Simulation summary

* free-standing (100) slab of tetragonal (P42/nmc) HfO2 with 8 cation layers, indexed on a 3.6 × 3.6 × 5.2 Å cell, with 1 × (O replaced by NH) on each face per 37 Å² cell: r²SCAN+rVV10 (remark: not checked against measurements; the film left that phase as it relaxed, and what it became depends on the search) spacing between cation layers 1 and 2 (counted from the surface, mean of both faces) 1.202 Å, spacing between cation layers 2 and 3 (counted from the surface, mean of both faces) 2.442 Å, spacing between cation layers 3 and 4 (counted from the surface, mean of both faces) 1.319 Å, spacing between cation layers 4 and 5 (counted from the surface, mean of both faces) 2.350 Å
* freestanding (010)-oriented monoclinic Hf0.5Zr0.5O2 (P21/c) thin film with a thickness of 6 cation layers, Hf and Zr in alternate planes, 1×2 cell, bare: r²SCAN+rVV10 (remark: not checked against measurements) spacing between cation layers 1 and 2 (counted from the surface, mean of both faces) 2.396 Å, spacing between cation layers 2 and 3 (counted from the surface, mean of both faces) 2.655 Å, spacing between cation layers 3 and 4 (counted from the surface, mean of both faces) 2.585 Å
* a free-standing (101) film of 8 cation layers cut from polar orthorhombic (Pca21) ZrO2, polar axis c, with 1 × (F⁻ added on the positive face and H⁺ added on the negative face) per 37 Å² cell: r²SCAN+rVV10 (remark: not checked against measurements) spacing between cation layers 1 and 2 (counted from the polarization's positive face) 1.674 Å, spacing between cation layers 2 and 3 (counted from the polarization's positive face) 1.839 Å, spacing between cation layers 3 and 4 (counted from the polarization's positive face) 1.829 Å, spacing between cation layers 4 and 5 (counted from the polarization's positive face) 1.839 Å, spacing between cation layers 5 and 6 (counted from the polarization's positive face) 1.797 Å, spacing between cation layers 6 and 7 (counted from the polarization's positive face) 1.923 Å